Simulation summary

MACE-MPA-0 (machine-learned potential) run on Pt4Rh4W(1 1 0) surface in I4/mmm, no. 139, 11.5 Å film finished: surface energy = 2.1 J/m²
hybrid DFT (HSE06) run on CuAg3(1 0 0) surface in P4/nmm, no. 129, 7.1 Å film (remark: doubtful: it includes the strain energy of another functional's geometry) finished: surface energy = 1.0 J/m²
hybrid DFT (HSE06) run on In2Sc6O(1 1 1) surface in Fm-3m, no. 225, 20.5 Å film (remark: doubtful: it includes the strain energy of another functional's geometry) finished: surface energy = 1.2 J/m²
DFT-PBEsol run on W3Nb5(1 1 0) surface in P4/mmm, no. 123, 4.5 Å film finished: surface energy = 2.8 J/m²
DFT-PBEsol run on Sb4SeTe5(1 0 0) surface in Imm2, no. 44, 6.5 Å film finished: surface energy = 0.3 J/m²
DFT-PBEsol run on nickel monosilicide (NiSi) in Pmmn, no. 59, (0 1 0) slab, 9.8 Å film finished: surface energy = 1.9 J/m²
DFT (LDA) run on pilsenite (Bi4Te3), (11-20) slab, 4.5 Å film (remark: doubtful: it includes the strain energy of another functional's geometry) finished: surface energy = 0.4 J/m²
hybrid DFT (HSE06) run on AuCsSe2S(0 0 1) surface in C2/c, no. 15, 3.5 Å film finished: surface energy = 0.1 J/m²
rev-vdW-DF2 run on Sn2Si7C(11-20) surface in R3m, no. 160, 7.7 Å film (remark: doubtful: it includes the strain energy of another functional's geometry) finished: surface energy = 1.3 J/m²
DFT-PBEsol run on GaAgPd2(1 1 0) surface in P4/mmm, no. 123, 8.2 Å film finished: surface energy = 1.3 J/m²
DFT (r2SCAN) run on Nb2MoCo in P4/mmm, (110) surface, 8.9 Å film (remark: doubtful: it includes the strain energy of another functional's geometry) finished: surface energy = 2.5 J/m²
HSEsol run on La2PdNiCu in P21/m, (010) surface, 14.5 Å film (remark: doubtful: it includes the strain energy of another functional's geometry) finished: surface energy = 1.2 J/m²
r²SCAN+SOC run on AgIr3Sc4(11-20) surface in R-3m, no. 166, 11.4 Å film (remark: doubtful: it includes the strain energy of another functional's geometry) finished: surface energy = 1.6 J/m²
r²SCAN+D3(BJ)-ATM run on FrSeO2F(0 1 0) surface in P21/m, no. 11, 16.5 Å film finished: surface energy = 0.3 J/m²
WC run on Al5PdCo4(1 1 0) surface in P4/mmm, no. 123, 7.9 Å film (remark: doubtful: it includes the strain energy of another functional's geometry) finished: surface energy = 2.4 J/m²
MACE-MPA-0 (machine-learned potential) run on AuCaAs(11-20) surface in P-6m2, no. 187, 19.5 Å film finished: surface energy = 0.8 J/m²
HSE03 run on Al3PtCo2Zr3(10-10) surface in P-62m, no. 189, 18.0 Å film (remark: doubtful: it includes the strain energy of another functional's geometry) finished: surface energy = 2.2 J/m²
DFT (r2SCAN) run on Rh2Ni3 in R-3m, (0001) surface, 10.3 Å film finished: surface energy = 2.2 J/m²
r²SCAN+SOC run on RuMo2Nb3(0 1 0) surface in Cmmm, no. 65, 20.2 Å film (remark: doubtful: it includes the strain energy of another functional's geometry) finished: surface energy = 2.7 J/m²
DFT (r2SCAN) run on HgBaKSb(1 1 0) surface in F-43m, no. 216, 14.4 Å film finished: surface energy = 0.4 J/m²
DFT (r2SCAN) run on RhLaAsO(1 0 0) surface in P4/nmm, no. 129, 4.1 Å film finished: surface energy = 1.1 J/m²
mBEEF run on RhCr(1 0 0) surface in Cmmm, no. 65, 5.7 Å film (remark: doubtful: it includes the strain energy of another functional's geometry) finished: surface energy = 2.7 J/m²
SevenNet-l3i5 (machine-learned potential) run on In3Ag2(1 0 0) surface in C2/m, no. 12, 9.0 Å film finished: surface energy = 0.3 J/m²
DFT-PBEsol run on Co2Fe2Ge(0001) surface in R-3m, no. 166, 4.1 Å film finished: surface energy = 2.8 J/m²
PET-MAD-S 1.6 (machine-learned potential) run on GaMgSrGe2(1 0 0) surface in I-4m2, no. 119, 6.5 Å film finished: surface energy = 0.9 J/m²
MEAM (force field) run on Pt2Cu5 in C2/c, (001) surface, 10.2 Å film finished: surface energy = 1.9 J/m²
HSEsol run on Pd3PtMg2(0 1 0) surface in Cmmm, no. 65, 12.1 Å film (remark: doubtful: it includes the strain energy of another functional's geometry) finished: surface energy = 1.5 J/m²
hybrid DFT (HSE06) run on SnPb4S4Se(0 1 0) surface in Imm2, no. 44, 11.8 Å film finished: surface energy = 0.1 J/m²
hybrid DFT (HSE06) run on Bi2CoLa4(1 0 0) surface in I4/mmm, no. 139, 9.9 Å film (remark: doubtful: it includes the strain energy of another functional's geometry) finished: surface energy = 0.7 J/m²
DFT-PBEsol run on Co2Ga2Ge in P-3m1, (10-10) surface, 10.2 Å film finished: surface energy = 2.0 J/m²
DFT (LDA) run on cubic double perovskite MoYBa2O6(1 1 0) surface, 5.9 Å film (remark: doubtful: it includes the strain energy of another functional's geometry) finished: surface energy = 1.5 J/m²
DFT-PBEsol run on NiZr2P2(10-10) surface in P63/mmc, no. 194, 13.0 Å film finished: surface energy = 2.4 J/m²